Task: estimate the r2SCAN-D4/SMD//B3LYP-D4 result for the aqueous oxidation of the Si-Si bond of Si(OSiH3)(SiH3)(OH)-SiH3 (a cluster model of silicon with oxygen) by HO2⁻ (3 additional explicit water molecules, 1 M etchant, stepwise oxidation) (remark: this method missed its lab check).
Answer: Gibbs energy of the reactant complex relative to the separated reactants (25 °C) -22.0 kJ/mol, Gibbs energy of the first transition state relative to the separated reactants (Si-O forms, 25 °C) 10.0 kJ/mol, Gibbs energy of the intermediate relative to the separated reactants (adduct, 25 °C) -11.9 kJ/mol, Gibbs energy of the second transition state relative to the separated reactants (Si-O forms, Si-Si breaks, O-O breaks and H transfer, 25 °C) -18.8 kJ/mol and Gibbs energy of the product complex relative to the separated reactants (25 °C) -555.9 kJ/mol